Simulation summary

- Au₃F₄IrO in P-1: r2SCAN+rVV10 formation enthalpy -0.9 eV/atom
- Ba₂Ni₂O₅ in I4₁/amd: r2SCAN meta-GGA formation enthalpy -1.9 eV/atom
- HTB-F₃Fe in Cmcm: r2SCAN+U formation enthalpy -2.6 eV/atom [experiment: F3Fe (D0_12, R-3c): formation enthalpy -1041.8 kJ/mol (298 K)]
- Cu₄LaPt in F-43m: r2SCAN meta-GGA formation enthalpy -0.3 eV/atom
- HfAl3Si in I-4m2: r2SCAN meta-GGA formation enthalpy -0.3 eV/atom
- BiO₆SnY in P321: r2SCAN+rVV10 formation enthalpy -2.1 eV/atom
- LuO₆Sc₃ in Ia-3: r2SCAN meta-GGA formation enthalpy -3.8 eV/atom
- BiSc2O5 in C2/c: r2SCAN+rVV10 formation enthalpy -2.8 eV/atom
- GeSi2Te5 in P-1: r2SCAN+rVV10 formation enthalpy 0.0 eV/atom
- Hf₂NbO₆ in P2₁/c: r2SCAN meta-GGA formation enthalpy -3.4 eV/atom
- CaCu₃Ge₄O₁₂ in Im-3: r2SCAN+U formation enthalpy -1.7 eV/atom
- half-Heusler HfIrAs in F-43m: r2SCAN meta-GGA formation enthalpy -1.0 eV/atom
- AcS₃Sb in I4/mcm: r2SCAN+rVV10 formation enthalpy -1.3 eV/atom
- FrRb3O in Pm-3m: r2SCAN meta-GGA formation enthalpy -0.4 eV/atom
- Al₂BiSe₅ in C2/m: r2SCAN+rVV10 formation enthalpy -0.7 eV/atom
- O₁₆Si₃V₁₀ in R-3m: r2SCAN+U formation enthalpy -2.5 eV/atom